Simulation summary

According to r²SCAN+U, tetragonal SrBiMn2O6 (space group I4mm, No. 107) has an interband ε2 (3 eV) of 1.1 and an interband ε2 (5 eV) of 8.2. According to r2SCAN, rhombohedral Ba2Mg6ZnIn (space group R-3m, No. 166) has an interband ε2 (0.5 eV) of 31, an interband ε2 (0.75 eV) of 49, an interband ε2 (1 eV) of 46, an interband ε2 (1.25 eV) of 36, an interband ε2 (1.5 eV) of 32 and an interband ε2 (2 eV) of 22. At the r2SCAN level, monoclinic Sc5ZrAs6 (space group C2/m, No. 12) shows an interband ε2 (3 eV) of 12 and an interband ε2 (5 eV) of 9.3. At the r2SCAN level, rhombohedral Sc4Cu2ZnGa (space group R-3m, No. 166) shows an interband ε2 (0.5 eV) of 26, an interband ε2 (0.75 eV) of 8.9, an interband ε2 (1 eV) of 6.3, an interband ε2 (1.25 eV) of 10, an interband ε2 (1.5 eV) of 13 and an interband ε2 (2 eV) of 13. According to r2SCAN, orthorhombic CaY5Ag6 (space group Cmmm, No. 65) has an interband ε2 (3 eV) of 5.4 and an interband ε2 (5 eV) of 4.9. According to r2SCAN, tetragonal NbRu2Cu (space group P4/mmm, No. 123) has an interband ε2 (3 eV) of 28 and an interband ε2 (5 eV) of 10. According to r2SCAN, Ti2CuGa3 (space group Cm) has an interband ε2 (0.5 eV) of 51, an interband ε2 (0.75 eV) of 42, an interband ε2 (1 eV) of 34, an interband ε2 (1.25 eV) of 26, an interband ε2 (1.5 eV) of 22 and an interband ε2 (2 eV) of 15. According to r2SCAN, tetragonal Ba4Pd2Pt (space group I-42d, No. 122) has an interband ε2 (3 eV) of 10 and an interband ε2 (5 eV) of 3.9.